DFT results

Crystal, Space group, Method, Result
BiSc3N2, P63/mmc, r2SCAN meta-GGA, N quadrupolar coupling magnitude 0.145 MHz; highest-frequency N NQR line 0.109 MHz
cubic ZnCo6Sc12, "Im-3, #204", r2SCAN meta-GGA, Co quadrupolar coupling magnitude 47.1 MHz; highest-frequency Co NQR line 9.56 MHz; Vzz(Zn) 0.00 ×10²¹ V/m²
orthorhombic InNaBr4, "P2_12_12_1, #19", r2SCAN+rVV10, In quadrupolar coupling magnitude 50.3 MHz; highest-frequency In NQR line 7.98 MHz
orthorhombic Ga2Zn2Hf3, "Immm, #71", r2SCAN meta-GGA, Ga quadrupolar coupling magnitude 29.9 MHz; highest-frequency Ga NQR line 15.0 MHz